According to GGA-PBE, Mg2HgS2Se in Cm (remark: doubtful) has a directionally averaged hole effective mass (harmonic mean) of 0.461 m_e. According to GGA-PBE, a 2D sheet of TaS<sub>2</sub> (biaxially strained in plane by +2%) has an electronic DOS in a window of about ±0.2 eV centered on the Fermi energy of 0.799 states/eV per atom, a strain energy per atom of 11.86 meV atom⁻¹ and an average in-plane stress (tensile positive) of 2.924 N/m. According to rSCAN, hexagonal SiCO<sub>4</sub> in P6<sub>3</sub>mc, #186 has a calculated bandgap energy of 6.25 eV. According to SevenNet-l3i5 (machine-learned potential), rock-salt YN in Fm-3m, #225 has a K<sub>0</sub> of 155 GPa. According to PBE+U, Mn5ZnO8 in F-43m has a formation energy per atom of -1.94 eV per atom. At the GGA-PBE level, monoclinic ordered In<sub>0.125</sub>Al<sub>0.875</sub>N in Pm, #6 shows an ε<sub>s</sub> of 9.3. According to GGA-PBE, trigonal Al<sub>2</sub>GaP<sub>2</sub>As in P3m1, #156 (+2% [11-20] uniaxial strain) has a mean transverse normal strain of -0.478 %. At the r2SCAN+rVV10 level, Cl2MoP2Ta in P-6m2 (at 4 GPa) shows an electronic DOS in a window of about ±0.2 eV centered on the Fermi energy of 0.614 states/eV per atom. At the rev-vdW-DF2 level, orthorhombic Ca<sub>5</sub>Ga<sub>2</sub>As<sub>6</sub> in Pbam, #55 (remark: doubtful: it includes the strain energy of another functional's geometry) shows a formation energy per atom of -0.98 eV per atom. According to AM05, SrCaTi2O6 in I-42m (remark: doubtful) has a m<sub>e</sub>* of 0.80 m_e. According to r²SCAN, tetragonal Pb<sub>2</sub>AlTaO<sub>6</sub> in P4/mmm, #123 (biaxial ε<sub>∥</sub> = -0.5%, (001) plane) (remark: doubtful) has a m<sub>e</sub>* of 0.43 m_e. At the GLLB-SC level, cubic Ba<sub>2</sub>TiPbO<sub>6</sub> in Fm-3m, #225 (biaxial ε<sub>∥</sub> = -1.2%, (001) plane) shows a calculated lowest direct bandgap of 3.483 eV.